Compound & Space group & Functional & Theoretical minimum direct energy gap [eV] \\
\hline
lithium strontium calcium arsenide (Li2SrCaAs2) & P-3m1, no. 164 & QSGW & 2.565 \\
potassium yttrium oxide (KYO2) & P63/mmc, no. 194 & HISS+SOC & 6.621 \\